Computed values

We ran HSE06 ΔSCF on r2SCAN+rVV10 geometries on a Zr atom (in C7H12NZr; bonded to H, N and 5 C, and to 2 O of the surface) of the adsorbed product of the step O-Zr(C5H5)(NMe2)2* → O-ZrH(C5H5)(NMe2)* + MeN=CH2 (earlier: ZrCp(NMe2)3 binds at O-H and loses NMe2 as HNMe2) on OH-terminated m-ZrO2(-111) (4.5 bridging OH nm⁻²) (θ = 0.75 nm⁻²) (remark: its lab check passed, but had no case like this; its calibration, in a metal, may not carry over; the product may have lower forms; less sure for a transition metal in a compound) and found that its BE(Zr 3d5/2) relative to E_vac of the surface prior to adsorption (single-line experimental calibration) is 185.35 eV.